DFT results

The band of the Si-O stretch of O bonded to Hf and Si (mixed with the Hf-O stretch of O bonded to Hf and Si; one mode per cell) at the reacting site after the step O-HfCl3* + tBuOH → O-HfCl2(OtBu)* + HCl (earlier: HfCl4 binds at O-H and loses Cl as HCl) on α-cristobalite SiO2(101) with 4.9 single silanols per nm² (1.6 nm² cell) was studied in rev-vdW-DF2 (remark: such values missed their lab check in r2SCAN+rVV10; the product may have lower forms), where its ω_harm equals 1007 1/cm.